crystal	symmetry	functional	volume [Å³ per atom]
WI4Br2	C2/m	rev-vdW-DF2	33.7
orthorhombic Na5KH5F	Pmmn, no. 59	r²SCAN+rVV10	14.7
trigonal Nb2NS2	P-3m1, no. 164	r²SCAN+rVV10	16.0
orthorhombic Zn3SeS2	Cmc21, no. 36	HSE06 hybrid DFT	21.0
ZrIrH6	F-43m	r2SCAN meta-GGA	8.7
orthorhombic MoRbCsSe4	Pnma, no. 62	r²SCAN+rVV10	34.0
cubic Rh6Mg5As6	Im-3m, no. 229	r2SCAN meta-GGA	16.3
CoMoN2	P63/mmc	r2SCAN meta-GGA	9.5
tetragonal Tc5SiB2	I4/mcm, no. 140	DFT (PBEsol)	11.7
monoclinic ZnLa2GeN4	P21/m, no. 11	r2SCAN meta-GGA	14.0
tetragonal Sn2FeZr5	I4/mcm, no. 140	r²SCAN+rVV10	21.2
rhombohedral NbCuCl6	R3, no. 146	r²SCAN+D4	24.6
cubic TlNaRb2Br6	Fm-3m, no. 225	r²SCAN+rVV10	34.0
tetragonal TaSrO3	I4/mcm, no. 140	r2SCAN meta-GGA	13.1
rhombohedral NaCs2I	R-3m, no. 166	r2SCAN meta-GGA	71.1
tetragonal Bi2SrLi2	P4/nmm, no. 129	r²SCAN+rVV10	26.6